{"formula": "HfS3Se3Sn2", "sg": "P3m1, #156", "xc": "HSE06+D3(BJ)", "remark": "without LO-TO splitting", "maximum zone-center phonon frequency (no LO-TO splitting) [cm^-1]": 348}
{"formula": "tetragonal strontium hafnate", "sg": "I4/mcm, #140", "case": "(110) plane strained biaxially by +1.5%", "xc": "r²SCAN", "remark": "without LO-TO splitting", "maximum zone-center phonon frequency (no LO-TO splitting) [cm^-1]": 807}
{"formula": "zinc orthovanadate", "sg": "P-1, #2", "xc": "MACE-MPA-0 (machine-learned potential)", "remark": "without LO-TO splitting", "maximum zone-center phonon frequency (no LO-TO splitting) [cm^-1]": 860}
{"formula": "Br2ClHRb4", "sg": "P2/m, #10", "xc": "GGA-PBEsol", "remark": "without LO-TO splitting", "maximum zone-center phonon frequency (no LO-TO splitting) [cm^-1]": 450}
{"formula": "AlBCr2", "sg": "P63/mmc, #194", "case": "+1.6% axial strain along [11-20] at fixed cross-section", "xc": "GGA-PBEsol", "remark": "without LO-TO splitting", "maximum zone-center phonon frequency (no LO-TO splitting) [cm^-1]": 727}
{"formula": "CuLiZr4", "sg": "Cmmm, #65", "xc": "r²SCAN", "remark": "without LO-TO splitting", "maximum zone-center phonon frequency (no LO-TO splitting) [cm^-1]": 410}
{"formula": "Ga2PSb", "sg": "R3m, #160", "case": "(0001) plane strained biaxially by -1.2%", "xc": "r²SCAN", "remark": "without LO-TO splitting", "maximum zone-center phonon frequency (no LO-TO splitting) [cm^-1]": 360}
{"formula": "Cl6GeKTl", "sg": "F-43m, #216", "xc": "HSE", "remark": "without LO-TO splitting", "maximum zone-center phonon frequency (no LO-TO splitting) [cm^-1]": 319}
{"formula": "AgFRaS", "sg": "P4/nmm, #129", "xc": "HISS", "remark": "without LO-TO splitting", "maximum zone-center phonon frequency (no LO-TO splitting) [cm^-1]": 289}
{"formula": "HgIn4Sb4Se", "sg": "R3m", "case": "on the lattice of HgIn4As4Se", "xc": "PET-OMat-S (machine-learned potential)", "remark": "without LO-TO splitting", "maximum zone-center phonon frequency (no LO-TO splitting) [cm^-1]": 239}
{"formula": "GaInN2", "sg": "R-3m, #166", "xc": "GGA-PBEsol", "remark": "without LO-TO splitting", "maximum zone-center phonon frequency (no LO-TO splitting) [cm^-1]": 562}
{"formula": "MoNbV", "sg": "P3m1, #156", "xc": "GGA-PBEsol", "remark": "without LO-TO splitting", "maximum zone-center phonon frequency (no LO-TO splitting) [cm^-1]": 227}